Simulation summary

Calculations on a Ga atom (bonded to 5 O; 3.53 Å from the defect) at an O vacancy (charge +2; the missing O was bonded to 3 In; nearest metals In at 2.3 Å, In at 2.5 Å, In at 2.7 Å, In at 3.2 Å and Ga at 3.5 Å) in melt-quenched amorphous InGaZnO4 (quench rate 270 K/ps) with HSE06 on r2SCAN geometries (remark: such values missed their lab check; a learned potential made the glass; the sign means little, as η is near 1) yield a NQCC C_Q for Ga-71 of 14.6 MHz.